Within PBEsol, Cd substituting for Al (site 1 of 2) in In2AlN2As (Pm) (1 in 4) is found to have a lattice parameter a of 6.529 Å, a lattice constant b of 3.517 Å, a c-axis lattice parameter of 9.039 Å, a ⟨d⟩ from the doped site to its 3 NNs of 2.309 Å and an atomic volume change ΔΩ/Ω_0 of 2.174 %.